First-principles data

Q: What does DFT (r2SCAN) give for the $\mathrm{Hf_{Si}}$–$\mathrm{Mg_{Si}}$ center in β-Si$_3$N$_4$ (charge -1, C1 but nearly Cs symmetry, local vibrational mode: the highest of 2, mostly of atoms other than the defect's Mg)?
A: The fractional contribution to the mode's kinetic energy from the larger contributor of 2 nitrogen atoms 1.90 Å from the defect's magnesium is 0.47 and the mode kinetic energy fraction on N at 1.90 Å from the defect Mg atom (lower value of 2 such neighbors) is 0.28.

Q: What does DFT (r2SCAN) give for the $\mathrm{Fe_{Ga}}$–$\mathrm{Si_{Ga}}$ center in wurtzite GaN (P6$_3$mc) (charge +1, C1 symmetry, local vibrational mode: the 3rd highest of 7) (remark: may lie within the host's longitudinal optical band)?
A: The fractional contribution to the mode's kinetic energy from the larger contributor of 2 nitrogen atoms 1.78 Å from the defect's silicon is 0.43, the mode kinetic energy fraction on N at 1.78 Å from the defect Si atom (lower value of 2 such neighbors) is 0.26, the kinetic energy distribution (KED) fraction for the Si atom in the defect is 0.12 and the normalized kinetic energy distribution (KED) weight in the mode for a neighboring N atom 1.77 Å away from the defect's Si is 0.03.

Task: estimate the DFT (r2SCAN) result for the $\mathrm{C_{O}}$–$\mathrm{H_{i}}$ center in monoclinic HfO$_2$ (P2$_1$/c) (charge +1, at a 3-fold site of O, C1 symmetry, local vibrational mode: the highest of 3, mainly a stretch of C-H).
Answer: kinetic energy distribution (KED) fraction for the H atom in the defect 0.93 and kinetic energy distribution (KED) fraction for the C atom in the defect 0.07

Q: What does DFT (r2SCAN) give for interstitial H in α-quartz SiO2 (P3221) (charge -1, C1 symmetry, local vibrational mode: the 2nd highest of 3, a bend or wag of H across its bond to Si) (remark: may lie within the host's longitudinal optical band)?
A: The kinetic energy distribution (KED) fraction for the H atom in the defect is 0.75, the mode KE fraction on one nearby O is 0.17 and the inclination to the c axis of the motion of the hydrogen atom in the defect is 26 degrees.

Task: estimate the DFT (r2SCAN) result for the $\mathrm{N_{Si}}$–$\mathrm{O_{i}}$ center in Si-I (charge +1, Cs symmetry, local vibrational mode: the 2nd highest of 3).
Answer: fractional contribution to the mode kinetic energy from a Si neighbour 1.61 Å away from the O of the defect 0.39, fractional contribution to the mode kinetic energy from a Si neighbour 1.65 Å away from the O of the defect 0.33, kinetic energy distribution (KED) fraction for the N atom in the defect 0.15 and kinetic energy distribution (KED) fraction for the O atom in the defect 0.10

Task: estimate the DFT (r2SCAN) result for the $\mathrm{C_{i}}$–$\mathrm{C_{i}}$ center in 4H-SiC (4H polytype, charge +2, Cs symmetry, local vibrational mode: the 3rd highest of 4).
Answer: proportion of the vibrational mode's kinetic energy localised on one carbon atom 1.41 Å from the defect's carbon 0.31, proportion of the vibrational mode's kinetic energy localised on one carbon atom 1.36 Å from the defect's carbon 0.30, modal KE fraction on the other defect C 0.25, mode kinetic energy fraction on one of the two defect C atoms 0.09 and angle of the mode eigenvector to the crystallographic c axis at the second of the defect's two carbon atoms 34 degrees

Q: What does DFT (r2SCAN) give for the $\mathrm{O_{i}}$–$\mathrm{O_{i}}$ center in alpha-Al$_2$O$_3$ (charge 0, C2 symmetry, local vibrational mode: the highest of 4 found about its light atoms) (remark: the structure may be metastable in r2SCAN)?
A: The modal KE fraction on the other defect O is 0.31, the E$_{kin}$(atom)/E$_{kin}$(mode) for O at 1.37 Å from the defect O (larger ratio of 2 such atoms) is 0.30, the mode kinetic energy fraction on one of the two defect O atoms is 0.18, the fraction of the mode's kinetic energy on an O atom 1.37 Å from the defect O (smaller fraction of 2 such atoms) is 0.18 and the angle of the mode eigenvector to the crystallographic c axis at the second of the defect's two oxygen atoms is 21 degrees.

Q: What does DFT (r2SCAN) give for Sc on Hf's site next to interstitial H in HfZrO4 (Pc) (polar orthorhombic phase, Hf and Zr in alternate (001) planes, charge -2, C1 symmetry, local vibrational mode: the 2nd highest of 3)?
A: The kinetic energy distribution (KED) fraction for the H atom in the defect is 0.97.